First-principles data

Within r²SCAN, La3Ta2N6 in #139 is found to have a least plasma energy over polarisations of 0.39 eV, a ratio of the second-greatest to the greatest of the three principal plasma energies of 1, a share of sunlight that a flat surface absorbs of 69 %, a transmittance of daylight through a film 10 nm thick of 66 %, a plasmonic quality −ε1/ε2 at 633 nm of 0.00 and a reflectance at 633 nm of 23 %.
Within r²SCAN+rVV10, K2Cu3US5 in #63 is found to have a least plasma energy over polarisations of 0.05 eV, a ratio of the second-greatest to the greatest of the three principal plasma energies of 0.04, a share of sunlight that a flat surface absorbs of 77 %, a transmittance of daylight through a film 10 nm thick of 64 %, a plasmonic quality −ε1/ε2 at 633 nm of 0.00 and a reflectance at 633 nm of 25 %.
Within r²SCAN, Y3CSe2 in #164 is found to have a least plasma energy over polarisations of 3.69 eV, a ratio of the second-greatest to the greatest of the three principal plasma energies of 1, a share of sunlight that a flat surface absorbs of 60 %, a plasmonic quality −ε1/ε2 at 1550 nm of 3.98, a reflectance at 1550 nm of 90 % and a contrast of the reflectance between polarisations at 1550 nm of 3 points.
Within GGA-PBEsol, zirconium sulfocarbide MAX phase (wavelength: 633, thickness: 10) is found to have a least plasma energy over polarisations of 2.68 eV, a ratio of the second-greatest to the greatest of the three principal plasma energies of 1, a reflectance at 633 nm of 49 %, a plasmonic quality −ε1/ε2 at 633 nm of 0.00, a lightness L* of 73 and a redness a* of 1.
Mg5Ta3N8 in #166 (wavelength: 633, thickness: 10) was studied in r²SCAN, where its least plasma energy over polarisations equals 2.70 eV, its ratio of the second-greatest to the greatest of the three principal plasma energies equals 1, its width of the clear window above the lowest plasmon equals 0.25 eV, its reflectance at 633 nm equals 17 %, its plasmonic quality −ε1/ε2 at 633 nm equals 0.00 and its lightness L* equals 53.
Within r²SCAN, rock-salt tantalum(IV) carbide (wavelength: 633, thickness: 10) is found to have a least plasma energy over polarisations of 8.44 eV, a ratio of the second-greatest to the greatest of the three principal plasma energies of 1, a reflectance at 633 nm of 68 %, a plasmonic quality −ε1/ε2 at 633 nm of 1.04, a lightness L* of 82 and a redness a* of -2.
Within GGA-PBEsol, Hf3C2N in Immm (wavelength: 555, thickness: 200) is found to have a least plasma energy over polarisations of 5.49 eV, a ratio of the second-greatest to the greatest of the three principal plasma energies of 0.95, a reflectance at 555 nm of 29 %, a plasmonic quality −ε1/ε2 at 555 nm of 0.00, a lightness L* of 61 and a redness a* of 0.00.
Sr3CrSe5 in #193 was studied in r²SCAN, where its least plasma energy over polarisations equals 0.06 eV, its ratio of the second-greatest to the greatest of the three principal plasma energies equals 0.01, its share of sunlight that a flat surface absorbs equals 69 %, its transmittance of daylight through a film 10 nm thick equals 70 %, its plasmonic quality −ε1/ε2 at 633 nm equals 0.00 and its reflectance at 633 nm equals 25 %.